PET-OMat-S (machine-learned potential) run on PdNiIn4 (P4/mmm, tetragonal) finished: compression modulus = 73 GPa
GFN1-xTB (tight binding) run on In4NPAs2 (P3m1, trigonal) finished: compression modulus = 57 GPa
DFT (r2SCAN) run on ZnSc2O (R-3m, rhombohedral), on the lattice of MgSc2O finished: compression modulus = 54 GPa
hybrid DFT (HSE06) run on SrAgBi (P-6m2) finished: compression modulus = 39 GPa